Computed values

compound	space group	theory	result
K2NiF4-type O4Sr2V	-	HSE06	highest spin moment of any atom 1.033 μ_B
MgNd2Ni2	P4/mbm	PET-OMat-S (machine-learned potential)	V/N 21.9 Å³/atom